Task: estimate the PET-OMat-S (machine-learned potential) result for Hf3PdCoCuAl3 (P-6).
Answer: bulk elastic modulus 133 GPa

Q: What does MACE-MPA-0 (machine-learned potential) give for MoCo2CuAl4 (R-3m)?
A: The bulk elastic modulus is 167 GPa.

Q: What does MACE-MPA-0 (machine-learned potential) give for wurtzite SiC?
A: The bulk elastic modulus is 218 GPa.
As measured, SiC (β (3C), F-43m) has a bulk modulus of 225 GPa (298 K, from elastic constants).

Q: What does PET-OMAD-S (machine-learned potential) give for WCrO6 (P4/nmm)?
A: The bulk elastic modulus is 56 GPa.

Q: What does MACE-MPA-0 (machine-learned potential) give for ScSnIO6 (P312)?
A: The bulk elastic modulus is 146 GPa.

Task: estimate the PET-OMAD-S (machine-learned potential) result for Pd3Au2Ga2 (C2/m).
Answer: bulk elastic modulus 142 GPa

Task: estimate the DFT-PBEsol result for simple cubic As.
Answer: bulk elastic modulus 89 GPa
Experimentally, As (R-3m) has a bulk modulus of 59 GPa.

Task: estimate the PET-MAD-S 1.6 (machine-learned potential) result for Nb4ZrC4 (I4/m).
Answer: bulk elastic modulus 211 GPa

Q: What does DFT (r2SCAN) give for Hg2STe (Pmc2_1)?
A: The bulk elastic modulus is 46 GPa.

Task: estimate the PET-OMat-S (machine-learned potential) result for Pt2NiAg3 (C2/m).
Answer: bulk elastic modulus 150 GPa

Q: What does DFT (r2SCAN) give for Fe3Ir4Si (I4/mmm) (remark: not the ground state; doubtful: it relaxed to a cell whose proportions differ from the given one's by over 8%)?
A: The bulk elastic modulus is 251 GPa.

Q: What does PET-OMat-S (machine-learned potential) give for Ru3Cu2Co7 (P3m1)?
A: The bulk elastic modulus is 185 GPa.

Task: estimate the SevenNet-0 (machine-learned potential) result for HfGeO4 (I-4m2).
Answer: bulk elastic modulus 169 GPa
Measurements on HfGeO4 (I41/a) find a bulk modulus of 242 GPa.

Q: What does r²SCAN+rVV10 give for CsPb2F5 (I4/mmm)?
A: The bulk elastic modulus is 39 GPa.

Task: estimate the PET-OMat-S (machine-learned potential) result for AgHg2InSe2S2 (P1).
Answer: bulk elastic modulus 46 GPa

Task: estimate the DFT-PBEsol result for LaPt4Ag (F-43m).
Answer: bulk elastic modulus 181 GPa

Task: estimate the DFT-PBEsol result for Li2NiIn (F-43m).
Answer: bulk elastic modulus 64 GPa

Q: What does SevenNet-0 (machine-learned potential) give for TiNb3Pd12 (P-3m1)?
A: The bulk elastic modulus is 190 GPa.

Task: estimate the PET-OMAD-S (machine-learned potential) result for SrSe2 (C2/c).
Answer: bulk elastic modulus 36 GPa

Task: estimate the PET-MAD-S 1.6 (machine-learned potential) result for SnGeSeTe (Pmmm).
Answer: bulk elastic modulus 47 GPa

Task: estimate the DFT (r2SCAN) result for Sc4Sb2BiP (P-3m1).
Answer: bulk elastic modulus 76 GPa

Q: What does DFT (r2SCAN) give for Cu2CdSiS3Se (Cm)?
A: The bulk elastic modulus is 78 GPa.

Task: estimate the DFT-PBEsol result for MgGa2Se2S2 (C2) (same cell size and shape as MgAl2Se2S2).
Answer: bulk elastic modulus 42 GPa

Task: estimate the DFT (r2SCAN) result for RbK5As2 (P3m1).
Answer: bulk elastic modulus 14 GPa

Task: estimate the DFT (r2SCAN) result for ZnAl2B6 (P6/mmm) (same cell size and shape as MgAl2B6).
Answer: bulk elastic modulus 189 GPa

Q: What does PET-OMat-S (machine-learned potential) give for PdAu2In6 (C2/m) (C2/m-type ordering)?
A: The bulk elastic modulus is 58 GPa.

Task: estimate the optB88-vdW result for LiNbRhAl (F-43m).
Answer: bulk elastic modulus 152 GPa

Task: estimate the GAM result for Cs2US4 (I4/mmm).
Answer: bulk elastic modulus 26 GPa

Task: estimate the DFT (r2SCAN) result for Fe2Rh5Si (Pbam).
Answer: bulk elastic modulus 236 GPa

Q: What does EAM (force field) give for Pt5Pd3 (R-3m)?
A: The bulk elastic modulus is 278 GPa.

Q: What does DFT-PBEsol give for Sr2GeO2S2 (C2/m)?
A: The bulk elastic modulus is 71 GPa.

Q: What does DFT (r2SCAN) give for Ga4Al2As3Sb3 (P3m1)?
A: The bulk elastic modulus is 61 GPa.